Within DFT (PBEsol), tetragonal (P42/nmc) ZrO2 co-doped with 12.5 at.% La and 6.25 at.% W (cation basis) (σ = 0, single SQS configuration, Zr26La4W2O64) (remark: the same calculation in r2SCAN+rVV10 missed its lab check; the tetragonal cell is distorted, and is tetragonal only on average; the cell is held, and may deform if free; functionals disagree widely) is found to have a mean strain-clamped static permittivity, electronic plus ionic of 60.9, a lowest principal low-frequency permittivity at constant strain, electronic plus ionic of 27.0, an intermediate principal value of the clamped static dielectric tensor of 54.0 and a highest principal component of the static clamped-strain permittivity of 101.6.

Within r2SCAN+rVV10, HfO2:Mg,Ta (3.12 and 6.25 cat%, respectively) in the monoclinic P21/c phase (σ = 0, single SQS configuration, Hf29Ta2MgO64) is found to have a mean strain-clamped static permittivity, electronic plus ionic of 17.8, a lowest principal low-frequency permittivity at constant strain, electronic plus ionic of 14.5, an intermediate principal value of the clamped static dielectric tensor of 18.6 and a highest principal component of the static clamped-strain permittivity of 20.3.

perovskite-type BaTiO3 in which 1 Ba are replaced by La and 1 Ba by K, per 8 formula units (lowest-energy config. found, zero-stress cell, s.g. Cm, pc axes a ≤ b ≤ c, monodomain, const. strain, 0 K) was studied in DFT (PBEsol) (remark: the same calculation in r2SCAN+rVV10 missed its lab check; functionals disagree over twofold along one direction; the cell is polar, so this may be a frozen ferroelectric's response), where its average static permittivity ⟨ε_s⟩ equals 85.8, its static dielectric constant ε_0 in the a direction equals 92.6, its ε_b(0) equals 92.6 and its static permittivity ε_c equals 72.3.

Within DFT (PBEsol), a B1-MgO/B1-ZnO (111) superlattice (stress-free P-3m1 phase, 2/1 cation-plane repeat, pseudocubic a ≤ b ≤ c, monodomain, clamped (constant strain) at 0 K) (remark: not checked against measurements; r2SCAN+rVV10 misses the rise in permittivity seen in real (Be,Mg)O films) is found to have an average static permittivity ⟨ε_s⟩ of 14.2, a zero-frequency relative permittivity along the layer normal of 12.8, a static dielectric constant ε_0 in the a direction of 14.2, an ε_b(0) of 14.2 and a static permittivity ε_c of 14.2.

TiO2:Er,F (rutile, 1 Er_Ti + 1 F_O in 8 f.u.) (Cm symmetry, lowest in energy of the configurations tested, zero-stress cell, axes as in ideal rutile (a ≤ b), single domain at constant strain and 0 K) was studied in DFT (LDA) (remark: the same calculation in r2SCAN+rVV10 missed its lab check; functionals disagree on how polar it is; the cell is polar, so this may be a frozen ferroelectric's response; undoped rutile TiO2 comes out much too soft), where its average static permittivity ⟨ε_s⟩ equals 71.9, its static dielectric constant ε_0 in the a direction equals 74.8, its ε_b(0) equals 74.8 and its static permittivity ε_c equals 66.0.

Within DFT (r2SCAN), Pca21-phase Hf0.5Zr0.5O2 with magnesium on 3.12% of its cation sites, 1.56% of its O sites vacant to compensate and a further 1.56% vacant without compensation (σ = 0, single SQS configuration, Zr16Hf15MgO62) (remark: not checked against measurements) is found to have a mean strain-clamped static permittivity, electronic plus ionic of 24.5, a mean optical dielectric constant of 4.98, a static k value along the long a-axis at fixed strain of 21.0, a strain-clamped static dielectric constant ε_bb of 26.3 and a static relative permittivity ε_r along the polar c-axis at constant strain of 26.2.

Tm-doped tetragonal (P42/nmc) HfO2 with Tm on 6.25% of cation sites and compensating vacancies on 1.56% of O sites (σ = 0, single SQS configuration, Hf30Tm2O63) was studied in DFT (r2SCAN) (remark: the same calculation in r2SCAN+rVV10 missed its lab check; the tetragonal cell is distorted, and is tetragonal only on average; linear only in small fields; functionals disagree widely), where its mean strain-clamped static permittivity, electronic plus ionic equals 38.7, its lowest principal low-frequency permittivity at constant strain, electronic plus ionic equals 20.3, its intermediate principal value of the clamped static dielectric tensor equals 39.3 and its highest principal component of the static clamped-strain permittivity equals 56.6.

tetragonal (P42/nmc) ZrO2 co-doped with 6.25 at.% Zn and 6.25 at.% W (cation basis) (σ = 0, single SQS configuration, Zr28Zn2W2O64) was studied in DFT (LDA) (remark: the same calculation in r2SCAN+rVV10 missed its lab check), where its mean strain-clamped static permittivity, electronic plus ionic equals 44.8, its lowest principal low-frequency permittivity at constant strain, electronic plus ionic equals 20.8, its intermediate principal value of the clamped static dielectric tensor equals 48.7 and its highest principal component of the static clamped-strain permittivity equals 65.0.

Within r2SCAN+rVV10, tetragonal (P42/nmc) HfO2 with Ba on 3.12% of the cation sites and W on 3.12% of the cation sites (stress-free, one quasi-random Hf30BaWO64 cell) (remark: this method missed its lab check; the tetragonal cell is distorted, and is tetragonal only on average) is found to have a mean strain-clamped static permittivity, electronic plus ionic of 35.6, a lowest principal low-frequency permittivity at constant strain, electronic plus ionic of 20.4, an intermediate principal value of the clamped static dielectric tensor of 40.2 and a highest principal component of the static clamped-strain permittivity of 46.1.

O-deficient, Lu-doped monoclinic HfO2 (P21/c), 6.25% of cation sites holding Lu and 1.56% of O sites empty for charge neutrality (in-plane cell vectors of the polar phase's (111) plane scaled by 0% biaxial strain, own orientation of lowest energy, one special quasi-random Hf30Lu2O63 cell) was studied in DFT (r2SCAN) (remark: not checked against measurements; the monoclinic phase is strongly distorted), where its mean strain-clamped static permittivity, electronic plus ionic equals 25.4, its strain-clamped static permittivity along the film normal, long axis at ~55° and twofold axis at ~55° to the normal, normal within its acute angle equals 21.8, its mean optical dielectric constant equals 4.48, its lowest principal low-frequency permittivity at constant strain, electronic plus ionic equals 15.6, its intermediate principal value of the clamped static dielectric tensor equals 22.8 and its highest principal component of the static clamped-strain permittivity equals 37.7.

Within DFT (r2SCAN), tetragonal (P42/nmc) HfO2 with Ag on 6.25% of the cation sites and compensating vacancies on 4.69% of the O sites (stress-free, one quasi-random Hf30Ag2O61 cell) (remark: the same calculation in r2SCAN+rVV10 missed its lab check; the tetragonal cell is distorted, and is tetragonal only on average) is found to have a mean strain-clamped static permittivity, electronic plus ionic of 30.2, a lowest principal low-frequency permittivity at constant strain, electronic plus ionic of 22.7, an intermediate principal value of the clamped static dielectric tensor of 26.2 and a highest principal component of the static clamped-strain permittivity of 41.7.

Ti-doped polar orthorhombic Hf0.25Zr0.75O2 (Pca2₁) with Ti on 3.12% of cation sites (σ = 0, single SQS configuration, Zr24Hf7TiO64) was studied in DFT (r2SCAN), where its mean strain-clamped static permittivity, electronic plus ionic equals 26.2, its static k value along the long a-axis at fixed strain equals 22.1, its strain-clamped static dielectric constant ε_bb equals 28.5 and its static relative permittivity ε_r along the polar c-axis at constant strain equals 28.1.